DFT results

At the r2SCAN level, the point defect Zr<sub>Al</sub> in PdAl<sub>2</sub> (Fm-3m) (substitution level 1/16) shows a lattice constant a of 5.948 Å, a mean distance from the doped site to its 4 nearest neighbours of 2.635 Å and a change in volume per atom of 2.333 %.
At the HISS level, a thin (001)-oriented layer of Ni<sub>3</sub>P (trinickel phosphide) (~10 Å thick, outermost Ni replaced by Pt) shows a work function of 4.6 eV.
At the HSE06 level, the (11-20) surface of Ca<sub>2</sub>SnTe<sub>3</sub> (P-3m1) (t<sub>film</sub> = 13.4 Å) shows an electron affinity of 2.9 eV.
At the HSE06 level, the point defect V<sub>Zn</sub><sup>0</sup> in Ba<sub>2</sub>Ag<sub>3</sub>ZnAl<sub>4</sub> (P-4m2) (calculated in a cell of 40 atoms) shows a density of states within about 0.4 eV of the Fermi level of 0.527 states/eV per atom.
At the HSE06 level, As substituting for O (site 1 of 3) in Ta2O5 (Pmmn) (10% As) (remark: doubtful: the moment doesn't fit the electron count, so bands are partly filled on this k-mesh) shows a calculated gap between filled and empty levels of 0.000 eV, a net spin moment of the cell of 0.500 μB and a largest spin moment on one atom of 0.240 μB.
According to HSE06, the (10-10) surface of Co2NiGa3 (P-3m1) (7.0 Å film) (remark: doubtful: it includes the strain energy of another functional's geometry) has a surface energy of 1.6 J/m².
According to HSE06, the (10-10) surface of Y<sub>2</sub>FeCo<sub>3</sub> (P6<sub>3</sub>/mmc) (t<sub>film</sub> = 13.2 Å) (remark: doubtful: the cells may be in different spin or electronic states, so their differences needn't come from the stated change) has a work function of 2.7 eV.
According to r2SCAN, Hf<sub>2</sub>Ni<sub>3</sub>CuAl<sub>2</sub> (P3m1) has a lattice constant a of 4.085 Å and a lattice constant c of 7.972 Å.